Simulation summary

chalcopyrite MgGeP2, aluminum dopant on a germanium site, 1 in 8 by DFT-PBEsol => ΔE_sub 0.08 eV
PdTeSe [P3m1], carbon dopant on a selenium site, 1 in 9 by DFT-PBEsol => ΔE_sub 4.62 eV